Within r²SCAN+rVV10, Ag2TcBr4F2 in P-1, No. 2 is found to have a conduction-band effective mass 14° off the bc-plane normal of 4.0 m_0, an electron effective mass along an axis tilted 14 degrees from [01−1] of 6.8 m_0 and an electron effective mass along an axis tilted 2 degrees from [011] of 37 m_0.

Ba4IrO6 in R-3c was studied in r²SCAN, where its magnitude of ms(Ir) with SOC equals 0.15 Bohr magnetons.

Within r²SCAN+rVV10, CdInSbSe in R3m, No. 160 is found to have a square root of the c-axis mean-square displacement (MSD) of Se at 298 K of 0.130 Å and an rms thermal displacement of Se atoms normal to the c axis at 298 K of 0.128 Å.

Within r²SCAN + SOC, titanium iron cobalt germanide (TiFeCoGe) in F-43m, No. 216 is found to have an orbital contribution to the Fe magnetic moment with spins oriented along the c axis of 0.023 Bohr magnetons and an iron orbital moment m_orb for S ∥ a of 0.026 Bohr magnetons.

Within r²SCAN + SOC, iron palladium silicide (Fe2Pd8Si) in C2/m, No. 12 is found to have a Fe orbital moment for magnetization along the b axis of 0.057 Bohr magnetons and a Fe orbital moment for magnetization along [0.36 0 1] of 0.064 Bohr magnetons.

cesium uranium sulfide (CsUS2) in R-3m, No. 166 was studied in r²SCAN+rVV10, where its magnetization M equals 0.75 μB/atom.

Within r²SCAN, the In-Ga pair (In_Ge–Ga_Ge) in diamond-cubic germanium is found to have a lowest energy found relative to the nearest-neighbour configuration for defects 4.01 Å apart in charge state -2 of -0.34 eV, a lowest energy found relative to the nearest-neighbour configuration for defects 4.71 Å apart in charge state -2 of -0.41 eV and a lowest energy found relative to the nearest-neighbour configuration for defects 5.68 Å apart in charge state -2 of -0.42 eV.

Within GW (G0W0 from r²SCAN), barium yttrium copper telluride (BaYCuTe3) in Cmcm, No. 63 is found to have a calculated energy gap of 1.54 eV.

Within r²SCAN, Ir-193 Moessbauer spectrometry of intermetallic Sc3Ir2Ag in P4/mmm, No. 123 is found to have a ΔEQ(Ir) of 0.22 mm/s, an iridium electric field gradient (Vzz) of 1.44 ×10²¹ V/m² and an EFG asymmetry (Ir) of 0.00.

Within r²SCAN + SOC, Mn2Pd3Au2 in C2/m is found to have a Mn orbital moment for magnetization along the b axis of 0.011 Bohr magnetons, a Mn orbital moment for magnetization along [1 0 −0.41] of 0.015 Bohr magnetons and an Au orbital moment for magnetization along [1 0 −0.41] of 0.003 Bohr magnetons.

Within r²SCAN, a neutral vacant Sn site in stannite-type copper manganese tin selenide (under tin-rich conditions) (remark: ends as Mn on Sn's site beside a vacancy of Mn) is found to have a formation energy E_f of 1.79 eV.

Within r²SCAN, Be5Te3Se2 in I-4m2 (remark: signs depend on the cell's orientation) is found to have a 51 component of the linear electro-optic tensor r of -0.32 pm/V and a 13 component of the linear electro-optic tensor r of -0.24 pm/V.

RhPS in Pca21 was studied in r²SCAN, where its electron polaron mass equals 0.58 m_0.

Within r²SCAN with HSE06 band edges, an O self-interstitial in Ba2Ti4O9F2 in C2/m, No. 12 (at the chemical potential limit most favorable to the defect) (remark: further charges may be stable) is found to have a formation energy (charge +3, Fermi level at VBM) of -0.80 eV and a formation energy (charge +2, Fermi level at VBM) of 0.16 eV.

barium bismuth hafnium oxide (Ba3BiHf2O9) in P-3m1, No. 164 was studied in r²SCAN shifted to the HSE06 gap, where its static refractive index n(0) equals 2.40, its ε∞ equals 5.74, its 589 nm refractive index equals 2.02, its optical birefringence (λ → ∞) equals 0.001, its birefringence Δn at 589 nm equals 0.006 and its direct absorption onset at α = 1 μm⁻¹ equals 1.30 eV.

Within HSE, a Mo self-interstitial in 3R-molybdenum ditelluride in R3m, No. 160 (remark: further charges may be stable) is found to have an E(+2/+1) - E_VBM of 0.46 eV and an E_CBM - E(+2/+1) of 0.78 eV.

Cr(O2)F2 in C2/m, No. 12 was studied in r²SCAN+rVV10, where its ΔHf equals -1.93 eV per atom.

The 193Ir Mössbauer spectrum of La2Ir2In in C2/c was studied in r²SCAN, where its ΔEQ(Ir) equals 4.64 mm/s, its iridium electric field gradient (Vzz) equals 28.0 ×10²¹ V/m² and its EFG asymmetry (Ir) equals 0.69.

Ag4TeO5 in C2/c, No. 15 was studied in GW (G0W0 from HSE06), where its calculated energy gap equals 1.65 eV.

rhodium gold antimonide (RhAuSb6) in C2/m, No. 12 was studied in r²SCAN+rVV10, where its gold electric field gradient (Vzz) equals 2.10 ×10²¹ V/m², its EFG asymmetry (Au) equals 0.46, its Au NQCC (absolute value) equals 27.8 MHz and its highest zero-field quadrupole resonance frequency of the Au nuclei equals 14.4 MHz.

hafnium iron silicide (HfFeSi) in Pnma, No. 62 was studied in r²SCAN, where its magnon stiffness equals 702 meV Å² and its exchange stiffness constant equals 13 pJ/m.

intermetallic TaNbRhPt in Pmmm, No. 47 was studied in r²SCAN, where its tantalum electric field gradient (Vzz) equals 2.34 ×10²¹ V/m², its EFG asymmetry (Ta) equals 0.08, its Ta NQCC (absolute value) equals 179 MHz, its highest zero-field quadrupole resonance frequency of the Ta nuclei equals 38.4 MHz and its EFG asymmetry (Nb) equals 0.37.

Y2Ir2Cu in C2/c was studied in r²SCAN, where its iridium electric field gradient (Vzz) equals -36.0 ×10²¹ V/m², its EFG asymmetry (Ir) equals 0.55, its Ir NQCC (absolute value) equals 710 MHz and its highest zero-field quadrupole resonance frequency of the Ir nuclei equals 372 MHz.

R-3m SrSn2As2(0001) on P42/mbc PdSe(110) was studied in r²SCAN+rVV10, where its shortest film–substrate distance equals 2.88 Å and its interface dipole Δ equals -1.82 eV.

Within r²SCAN + SOC, intermetallic VFe6Pd12 in R-3, No. 148 is found to have an orbital contribution to the V magnetic moment with spins oriented along the c axis of -0.005 Bohr magnetons, an orbital contribution to the Fe magnetic moment with spins oriented along the c axis of 0.052 Bohr magnetons, a vanadium orbital moment m_orb for S ∥ a of 0.002 Bohr magnetons and an iron orbital moment m_orb for S ∥ a of 0.063 Bohr magnetons.

Within r²SCAN + SOC, FeNbO4 (iron(III) niobate) in C2/m, No. 12 is found to have a Fe orbital moment for magnetization along [−0.31 0.16 1] of 0.015 Bohr magnetons and a Fe orbital moment for magnetization along [0.72 0.38 1] of 0.014 Bohr magnetons.

Au-197 Moessbauer spectrometry of AuTeI in P21/c, No. 14 was studied in r²SCAN+rVV10, where its ΔEQ(Au) equals 2.10 mm/s, its gold electric field gradient (Vzz) equals 19.6 ×10²¹ V/m² and its EFG asymmetry (Au) equals 0.28.

Ca3Al2Si3O12 in Ia-3d, No. 230 (T = 600 K) was studied in r²SCAN, where its median mean free path Λ of thermal energy carriers equals 28 nm, its median group speed of heat-conducting phonon modes equals 5.2 km s⁻¹ and its median phonon lifetime (heat-carrying modes) equals 5.6 ps.

Rb3HoSb2Te6 in C2/m, No. 12 was studied in r²SCAN+rVV10 shifted to the HSE06 gap, where its direct optical absorption coefficient α at λ = 589 nm equals 11 per μm.

Within r²SCAN+rVV10, C6H6CoN8O4 in C2/c, No. 15 is found to have a cobalt 3d occupation number per atom of 7.2, a band center ε_3d − E_VBM of occupied Co states of -1.83 eV, a carbon 2p occupation number per atom of 2.2, a band center ε_2p − E_VBM of occupied C states of -6.91 eV, an oxygen 2p occupation number per atom of 4.7 and a band center ε_2p − E_VBM of occupied O states of -4.60 eV.

Within r²SCAN, the 193Ir Mössbauer spectrum of YIrZn11 in C2/m is found to have a ΔEQ(Ir) of -0.37 mm/s, an iridium electric field gradient (Vzz) of -2.41 ×10²¹ V/m² and an EFG asymmetry (Ir) of 0.25.

AuSb3S in P21/m was studied in r²SCAN+rVV10, where its gold electric field gradient (Vzz) equals 5.81 ×10²¹ V/m², its EFG asymmetry (Au) equals 0.81, its Au NQCC (absolute value) equals 76.9 MHz and its highest zero-field quadrupole resonance frequency of the Au nuclei equals 42.5 MHz.